Calculated properties

[DFT (r2SCAN)] TcAsP3 in P-1: calculated density = 5.27 g/cm³, ΔE vs. competing phases = 16 meV/atom, E_coh per atom = 4.26 eV per atom
[HSEsol] Cs2CuAuBr6 in I4/mmm: net spin moment = 0.0 μ_B/atom
[r2SCAN+rVV10] ZnZr₂N₂Cl₄ in #166: G = 21 GPa, Young's modulus of elasticity = 54 GPa
[a study of an altermagnet's splitting in HSE06 (with r2SCAN+U's k-mesh correction)] potassium cobalt fluoride KCoF₄ in #15: mean AM spin splitting at the HSE06 level = 0.024 eV
[r2SCAN+rVV10] rubidium lead chromium bromide Rb₂PbCrBr₆ in #2: volume per atom = 32 Å³/atom
[DFT (r2SCAN)] (110) cubic calcium difluoride surface: E_surf = 0.7 J m-2 [observed: CaF2 (fluorite, Fm-3m): surface energy = 0.45 J/m² (controlled cleavage)]
[HSEsol] Rb2CuAuBr6 in C2/m: volume per atom = 31 Å³/atom
[DFT (r2SCAN)] hafnium rhodium boride HfRh₂B₂ in #9: calculated density = 11.47 g/cm³, E_coh per atom = 6.74 eV per atom, Fermi-level density of states = 0.02 per eV per atom